DFT results

- MgPd₄Sn in C2/m, no. 12: DFT-r2SCAN DOS at EF 0.37 per eV per atom
- Ba2Cu6GaSi in R-3m: DFT-r2SCAN real part ε1 of the complex permittivity for 633 nm light -5.7, imaginary part of the dielectric constant at a wavelength of 633 nm 12
- YbCuSi in P6₃/mmc, no. 194: DFT-r2SCAN size of the spin moment per ytterbium atom with spin-orbit interaction included 0.26 Bohr magnetons
- ordered Rb₀.₅Li₀.₅GaCl₄ in R3̄, no. 148: r²SCAN+rVV10 occupation n_4p per Rb atom 6.0, occupied Rb 4p band centre relative to the VBM -8.34 eV, occupation n_4s per Ga atom 0.9, occupied Ga 4s band centre relative to the VBM -7.40 eV, occupation n_4p per Ga atom 1.5, occupation n_3p per Cl atom 5.5
- Nd₄Mg₃Co₂ in P2/m, no. 10: DFT-r2SCAN maximum ρλ over the transport axes 36.4 ×10⁻¹⁶ Ω m²
- C₁₂H₁₂Br₆N₆Re in P1̄, no. 2: r²SCAN+rVV10 average rhenium spin moment with its induced spin polarisation included 3 Bohr magnetons
- YAl₂ in P6₃/mmc, no. 194: DFT-r2SCAN L* 82, CIELAB a* -2, CIELAB b* 3, CIELAB chroma 3
- Ni2Co3O8 in P-1: r²SCAN+U stiffness matrix element C45 -13.4 GPa, stiffness matrix element C46 -6.4 GPa, stiffness matrix element C56 -18.5 GPa
- Cr3Si-type Mo₃Pt: DFT-r2SCAN occupation n_4d per Mo atom 5.2, molybdenum 4d band centre (filled states only, Fermi level at zero) -2.70 eV, occupation n_5d per Pt atom 8.7, platinum 5d band centre (filled states only, Fermi level at zero) -4.42 eV
- Ca2Ni4GaSi3 in P-4m2: DFT-r2SCAN modulus of rigidity 49.8 GPa, modulus of elasticity 131 GPa, Poisson ratio 0.31, mass density 5.10 g/cm³, bulk modulus under hydrostatic loading 116 GPa, elastic anisotropy index Aᵁ 0.58
- Ba₂Cu₃InGe₄ in P4̄m2, no. 115: DFT-r2SCAN R at λ = 450 nm 45 %, R at λ = 550 nm 44 %, R at λ = 633 nm 46 %, R at λ = 650 nm 46 %
- La₃Y₄ in I4/mmm, no. 139: DFT-r2SCAN distance between nearest yttrium atoms 3.62 Å, La–Y nearest-neighbor distance 3.64 Å, distance between nearest lanthanum atoms 3.71 Å
- NiPdAu in P4/nmm, no. 129: DFT-r2SCAN R at λ = 450 nm 61 %, R at λ = 550 nm 65 %, R at λ = 633 nm 66 %, R at λ = 650 nm 67 %
- BaSr₃Pd in Cmmm, no. 65: r²SCAN+rVV10 mean atoms-in-molecules (AIM) charge on Ba 0.56 e, mean atoms-in-molecules (AIM) charge on Sr 0.63 e, mean atoms-in-molecules (AIM) charge on Pd -2.46 e
- PbNb(PO₄)₂ in C2/m, no. 12: DFT-r2SCAN electron effective mass perpendicular to the bc plane 4.7 m_0, electron effective mass along the b axis 4.7 m_0, me* along c 11 m_0
- WN2 in P6422: DFT-r2SCAN rate of change of the band gap with pressure 28.1 meV/GPa, calculated volume deformation potential of the band gap aV -3.13 eV, calculated logarithmic volume derivative of the minimum direct bandgap -6.06 eV, bulk modulus under hydrostatic loading 112 GPa